First-principles data

We ran r2SCAN+rVV10 on Sb incorporated on the S sublattice (next to 6 Sr) in Sr₄PbS₅ (I4/mmm, No. 139) (on 1 of 25 sublattice sites) and found that its substitution energy is 4.5 eV.
We ran mBEEF on Hf incorporated on the Y sublattice (next to 6 S) in Y₆Se₂S₃ (C2/m, No. 12) (on 1 of 18 sublattice sites) (remark: doubtful: it includes the strain energy of another functional's geometry) and found that its substitution energy is 2.4 eV.
When Sb incorporated on the Si sublattice (site 5 of 5) in Sn₃Si₅C₆Ge₂ (P1, No. 1) (on 1 of 10 sublattice sites) is calculated with DFT-HSE06 (remark: doubtful: the cells may differ in a second way, such as a distortion that only some of them made, so their differences needn't come from the stated change), the substitution energy is 1.3 eV.
We ran PET-OMat-S (machine-learned potential) on Cl incorporated on the Se sublattice (site 1 of 3) in Cd₂Hg₂SSe₃ (Pm, No. 6) (on 1 of 12 sublattice sites) and found that its substitution energy is -0.7 eV.
We ran MACE-MPA-0+D3(BJ) (machine-learned potential) on Se substituting for O (2-fold site) in CuSiO3 (Pmma) (1 in 18) (remark: not the ground state) and found that its substitution energy is 4.2 eV.
We ran AM05 on Zn incorporated on the B sublattice (next to 1 C) in B₆C (R3̄m, No. 166) (on 1 of 48 sublattice sites) (remark: doubtful: it includes the strain energy of another functional's geometry) and found that its substitution energy is 3.5 eV.
We ran DFT-HSE06 on N incorporated on the O sublattice (site 4 of 4) in SrPbHf₂O₆ (Amm2, No. 38) (on 1 of 18 sublattice sites) and found that its substitution energy is 5.3 eV.
When Ag substituting for Bi in Au4InBiSb2 (I4/mmm) (1 in 4) is calculated with PET-OMAD-S (machine-learned potential), the substitution energy is 0.4 eV.
When Fe incorporated on the Co sublattice (4-fold site) in Hf₂Co₁₂Si₇ (P6̄, No. 174) (on 1 of 24 sublattice sites) is calculated with DFT-PBEsol (remark: doubtful), the substitution energy is 0.3 eV.
We ran rVV10 on As incorporated on the S sublattice (site 3 of 4) in NbS₂ (P6̄m2, No. 187) (on 1 of 24 sublattice sites) and found that its substitution energy is 2.0 eV.
When Sn substituting for Al (7-fold site) in Mg3Ag2Al7 (R-3m) (1 in 28) is calculated with DFT-r2SCAN (remark: doubtful: the cells may differ in a second way, such as a distortion that only some of them made, so their differences needn't come from the stated change), the substitution energy is 0.5 eV.
When Al incorporated on the B sublattice (next to 3 N) in B₅N₄As (Imm2, No. 44) (on 1 of 25 sublattice sites) is calculated with DFT (LDA) (remark: doubtful: it includes the strain energy of another functional's geometry), the substitution energy is 1.5 eV.
When Ti incorporated on the Co sublattice in MnCo₂Ge (Fm3̄m, No. 225) (on 1 of 16 sublattice sites) is calculated with DFT-r2SCAN (remark: doubtful: it includes the strain energy of another functional's geometry), the substitution energy is 0.7 eV.
When Pd incorporated on the B sublattice in hexagonal Mg₃BN₃ (on 1 of 8 sublattice sites) is calculated with optB86b-vdW (remark: doubtful: it includes the strain energy of another functional's geometry), the substitution energy is 5.3 eV.
We ran PET-OMat-S (machine-learned potential) on Ni substituting for Pt in ZrPtSi (P63mc) (1 in 12) and found that its substitution energy is 0.6 eV.
We ran DFT-HSE06 on In substituting for Al in YSc2AlO6 (R3) (1 in 4) and found that its substitution energy is 3.6 eV.
When In incorporated on the Cd sublattice (site 2 of 5) in Cd₇ZnS₈ (Amm2, No. 38) (on 1 of 14 sublattice sites) is calculated with r2SCAN+SOC (remark: doubtful: it includes the strain energy of another functional's geometry), the substitution energy is 1.0 eV.
When In incorporated on the Hg sublattice (site 3 of 5) in Hg₅ZnTe₆ (P3m1, No. 156) (on 1 of 15 sublattice sites) is calculated with vdW-DF2 (remark: doubtful: it includes the strain energy of another functional's geometry), the substitution energy is -0.8 eV.
When Pb incorporated on the Li sublattice in RbLiMoO₄ (Cc, No. 9) (on 1 of 4 sublattice sites) is calculated with DFT-PBEsol, the substitution energy is 4.2 eV.
When Y incorporated on the Mo sublattice in rhombohedral MoS₂ (on 1 of 12 sublattice sites) is calculated with rVV10, the substitution energy is 0.3 eV.
When Ti incorporated on the Zr sublattice (5-fold site) in Zr₄N₃ (P1̄, No. 2) (on 1 of 16 sublattice sites) is calculated with DFT-r2SCAN, the substitution energy is 0.4 eV.
We ran MACE-MPA-0 (machine-learned potential) on La incorporated on the Y sublattice (site 1 of 3) in Y₃Sc₂In₂N₇ (R3m, No. 160) (on 1 of 9 sublattice sites) and found that its substitution energy is 1.1 eV.
We ran DFT (LDA) on Cr incorporated on the Ge sublattice in Hf₂Ge (I4/mcm, No. 140) (on 1 of 8 sublattice sites) (remark: doubtful: it includes the strain energy of another functional's geometry) and found that its substitution energy is 3.6 eV.
When S substituting for O (site 1 of 4) in CsB2TaO6 (Pmn21) (1 in 24) is calculated with DFT (LDA) (remark: doubtful: it includes the strain energy of another functional's geometry), the substitution energy is 4.1 eV.
We ran rMS-RPBEl on Pt incorporated on the Au sublattice in LaAuZn₂Ge (I4mm, No. 107) (on 1 of 5 sublattice sites) (remark: doubtful: it includes the strain energy of another functional's geometry) and found that its substitution energy is -0.5 eV.
We ran rVV10 on Al incorporated on the Ga sublattice in InGaAsSb (Pmn2₁, No. 31) (on 1 of 8 sublattice sites) (remark: doubtful: it includes the strain energy of another functional's geometry) and found that its substitution energy is -0.3 eV.
When Mn incorporated on the Mo sublattice (8-fold site) in TaMo₄ (I4/mmm, No. 139) (on 1 of 20 sublattice sites) is calculated with DFT-r2SCAN, the substitution energy is 0.7 eV.
We ran r2SCAN+SOC on Br incorporated on the S sublattice (site 5 of 5) in Sn₄S₅SeTe₂ (Pm, No. 6) (on 1 of 10 sublattice sites) (remark: doubtful: it includes the strain energy of another functional's geometry) and found that its substitution energy is -0.3 eV.
When P incorporated on the Te sublattice in In₄BiTe₂ (I4₁/amd, No. 141) (on 1 of 8 sublattice sites) is calculated with DFT-PBEsol, the substitution energy is 0.6 eV.
We ran DFT-HSE06 on Pd incorporated on the Ir sublattice (13-fold site) in Ti₅MnIr₆ (Immm, No. 71) (on 1 of 12 sublattice sites) and found that its substitution energy is 0.8 eV.
When Co incorporated on the Pd sublattice in CaPdPtGe₂ (I4̄m2, No. 119) (on 1 of 5 sublattice sites) is calculated with r2SCAN+rVV10, the substitution energy is 0.7 eV.
When W incorporated on the Al sublattice (site 1 of 4) in kyanite (Al₂SiO₅) (on 1 of 8 sublattice sites) is calculated with LAK (remark: doubtful: it includes the strain energy of another functional's geometry), the substitution energy is 6.4 eV.